{"compound": "TaWSe4", "space_group": "Pmmn, #59", "system": "+1% strain applied along the [001] axis", "method": "PBE+D3(BJ)", "remark": "doubtful", "density of states within about 0.4 eV of the Fermi level [states/eV per atom]": 0.457}
{"compound": "MnPt2Ni9", "space_group": "P4/mmm", "method": "WC", "density of states within about 0.4 eV of the Fermi level [states/eV per atom]": 1.310, "spin polarisation near the Fermi level [%]": -38.88, "largest spin moment on one atom [μB]": 3.280}
{"compound": "ScMn2AlC", "space_group": "P4/mmm, #123", "system": "ferromagnetic (001) planes stacked antiferromagnetically", "method": "DFT-PBEsol", "density of states within about 0.4 eV of the Fermi level [states/eV per atom]": 0.700, "largest spin moment on one atom [μB]": 1.442, "energy relative to the ferromagnetic start [meV per Mn atom]": -14.14}
{"compound": "CdI2-type ferrous iodide", "system": "+2% strain applied along the [11-20] axis", "method": "LDA (VWN)", "density of states within about 0.4 eV of the Fermi level [states/eV per atom]": 1.200, "largest spin moment on one atom [μB]": 3.394, "measured": "unstrained FeI2 (CdI2 type, P-3m1): ordered moment 3.7 μB (for Fe)"}
{"compound": "HfTaCN", "space_group": "P3m1, #156", "system": "P3m1 ordering, 62% unlike pairs", "method": "DFT-PBEsol", "density of states within about 0.4 eV of the Fermi level [states/eV per atom]": 0.578, "energy relative to the P3m1 order with 25% unlike pairs [meV/atom]": -6.638}
{"compound": "V2Sn2S7Se", "space_group": "Cm, #8", "system": "non-spin-polarized", "method": "vdW-DF-cx", "density of states within about 0.4 eV of the Fermi level [states/eV per atom]": 0.538, "energy relative to the ferromagnetic start [meV per V atom]": 29.43}
{"compound": "Ge2InGa3S8", "space_group": "C222, #21", "system": "using the Ge2BiGa3S8 cell parameters", "method": "DFT-PBE", "density of states within about 0.4 eV of the Fermi level [states/eV per atom]": 0.244}
{"compound": "TiRuNi2Si8", "space_group": "Cmmm, #65", "method": "DFT-PBEsol", "density of states within about 0.4 eV of the Fermi level [states/eV per atom]": 0.322}
{"compound": "YSc2N3", "space_group": "P-3m1", "system": "-0.5% biaxial strain in the (0001) plane", "method": "DFT-PBE", "density of states within about 0.4 eV of the Fermi level [states/eV per atom]": 0.038}
{"compound": "PtNi6", "space_group": "R-3m", "system": "no spin", "method": "DFT-PBE", "remark": "doubtful", "density of states within about 0.4 eV of the Fermi level [states/eV per atom]": 2.107}
{"compound": "C36 TiCo2", "system": "+1% strain applied along the [0001] axis", "method": "DFT-PBEsol", "density of states within about 0.4 eV of the Fermi level [states/eV per atom]": 1.390, "spin polarisation near the Fermi level [%]": -10.20, "largest spin moment on one atom [μB]": 0.399, "energy relative to the unstrained cell [meV/atom]": 1.229, "uniaxial stress, positive in tension [GPa]": 3.209}
{"compound": "WMoAl10", "space_group": "P312", "system": "at 8 GPa", "method": "DFT-r2SCAN", "density of states within about 0.4 eV of the Fermi level [states/eV per atom]": 0.158}